Si2O3Cl2 (I2_13, no. 199)
functional: HSE06 with spin-orbit coupling where it matters, at 300 K
density-of-states mass of the electrons in HSE06: 0.52 mₑ

Ga4AlN5 (P-4m2, no. 115)
functional: r²SCAN+rVV10
density: 5.62 g/cm³
energy above competing phases: 12 meV/atom
cohesive energy: 4.88 eV/atom

ZrSn2O6 (P-31m, no. 162)
functional: HSE06
net moment: 0.00 μB/atom

Ba3MgSi2O8 (P-3m1, no. 164)
functional: PBE0
volume: 14.2 Å³/atom

PdAu2 (P-3m1, no. 164), (0001) surface, slab: large
functional: r²SCAN
adsorption energy of O by r2SCAN: 2.69 eV
adsorption energy of OOH by r2SCAN: 4.61 eV
adsorption energy of O less that of OOH by r2SCAN: -1.93 eV

In3AsS3 (R-3m, no. 166)
functional: r²SCAN+rVV10
shear modulus: 25 GPa
Young's modulus: 68 GPa

Ag6PtF12 (R-3)
functional: r²SCAN
net moment: 0.11 μB/atom

ScTc4Ge2 (P4_2/mnm, no. 136)
functional: PBEsol
calculated band gap: 0.00 eV